Computed values

Q: What does r2SCAN+rVV10 give for amorphous Zn60Ge20W20 oxide (remark: a learned potential made the glass; this method failed its lab check; its conductivities tend to be low)?
A: The thermal conductivity at 100 K from Allen-Feldman theory is 0.391 W/(m K), the thermal conductivity at 150 K from Allen-Feldman theory is 0.494 W/(m K), the thermal conductivity at 200 K from Allen-Feldman theory is 0.558 W/(m K), the thermal conductivity at 250 K from Allen-Feldman theory is 0.602 W/(m K), the thermal conductivity at 400 K from Allen-Feldman theory is 0.673 W/(m K) and the thermal conductivity at 500 K from Allen-Feldman theory is 0.696 W/(m K).

Q: What does r2SCAN+rVV10 give for amorphous (Na2O)0.254(SiO2)0.507(Al2O3)0.239 (remark: a learned potential made the glass; this method failed its lab check; its conductivities tend to be low)?
A: The thermal conductivity at 100 K from Allen-Feldman theory is 0.448 W/(m K), the thermal conductivity at 150 K from Allen-Feldman theory is 0.617 W/(m K), the thermal conductivity at 200 K from Allen-Feldman theory is 0.730 W/(m K), the thermal conductivity at 250 K from Allen-Feldman theory is 0.810 W/(m K), the thermal conductivity at 400 K from Allen-Feldman theory is 0.944 W/(m K) and the thermal conductivity at 500 K from Allen-Feldman theory is 0.990 W/(m K).